Simulation summary

near-interfacial (V_O + 2 H) defect in the a-Al$_2$O$_3$/bixbyite In$_2$O$_3$(001) heterostructure, distance from interface 1 into the amorphous Al$_2$O$_3$: 1.2 Å
functional: HSE06
remark: one site in one model; shallow levels aren't counted; the passivant doesn't stay bonded at the defect; includes a wider rearrangement of the stack; its depth differs with its charge
equilibrium charge state at any Fermi energy within the band gap of bixbyite-phase In$_2$O$_3$: 4 e